Computed values

monoclinic Ta4Hf2C3P3 (C2/c) / r²SCAN / Drude plasma energy ħΩ_p 3.73 eV / rms electron group velocity at EF 5.68 ×10⁵ m/s / resistivity–mean free path product (ρλ) 20.9 ×10⁻¹⁶ Ω m² / plasma frequency along the direction where it is lowest 3.32 eV / largest principal value of ωp 3.91 eV / ρλ along the most favorable axis 18.8 ×10⁻¹⁶ Ω m²
Ca3Ni2Ge7 (Cmmm) / r²SCAN / Drude plasma energy ħΩ_p 4.59 eV / rms electron group velocity at EF 5.84 ×10⁵ m/s / resistivity–mean free path product (ρλ) 14.4 ×10⁻¹⁶ Ω m² / plasma frequency along the direction where it is lowest 3.08 eV / largest principal value of ωp 5.23 eV / ρλ along the most favorable axis 11.5 ×10⁻¹⁶ Ω m²
hexagonal molybdenum manganese gallium carbide (MoMnGaC) (P-6m2) / r²SCAN / Drude plasma energy ħΩ_p 2.84 eV / rms electron group velocity at EF 2.63 ×10⁵ m/s / resistivity–mean free path product (ρλ) 18.6 ×10⁻¹⁶ Ω m² / plasma frequency along the direction where it is lowest 2.31 eV / largest principal value of ωp 3.08 eV / ρλ along the most favorable axis 16.6 ×10⁻¹⁶ Ω m²
Zr5Bi (P-62m) / r²SCAN / Drude plasma energy ħΩ_p 2.84 eV / rms electron group velocity at EF 2.56 ×10⁵ m/s / resistivity–mean free path product (ρλ) 16.6 ×10⁻¹⁶ Ω m² / plasma frequency along the direction where it is lowest 2.62 eV / largest principal value of ωp 3.24 eV / ρλ along the most favorable axis 13.0 ×10⁻¹⁶ Ω m²